Calculated properties

At the r2SCAN+rVV10 level, an N atom (in C6H18HfN3; bonded to 2 H and Hf; accepting an H bond from N) of the adsorbed product of the step N-Hf(NEtMe)3* + NH3 → N-Hf(NH2)(NEtMe)2* + HNEtMe (earlier: Hf(NEtMe)4 binds at N-H and loses NEtMe as HNEtMe) on β-Si3N4(0001) with 6.0 NH2 and 6.0 NH per nm² (coverage 0.67 per nm²) (remark: the product may have lower forms) shows a bond length N-H of 1.01 Å, a bond length N-Hf of 2.10 Å, a hydrogen-bond length from H to its acceptor (accepted from N) of 2.08 Å and a height above the adsorbate-free surface's top heavy atom of 2.2 Å.